{"formula": "rhombohedral Ta₃TiCa₄N₈", "sg": "R3̄m", "xc": "r2SCAN", "D(EF) with spin-orbit interaction [per eV per atom]": 0.30, "cohesive energy including spin-orbit coupling [eV atom⁻¹]": 6.11}
{"formula": "cubic Re₂Cd₂O₇", "sg": "Fd3̄m", "xc": "r2SCAN", "spectral position of the reflectivity minimum [nm]": 560, "reflectance at the dip [%]": 10}
{"formula": "tetragonal PtRuLa₂", "sg": "P4/mmm", "xc": "r2SCAN", "compression modulus [GPa]": 96}
{"formula": "rhombohedral PuU₃Rb₄Se₈", "sg": "R3̄m", "xc": "r2SCAN+rVV10", "magnetization [T]": 0.32, "spin polarization ratio at the Fermi level [%]": 100}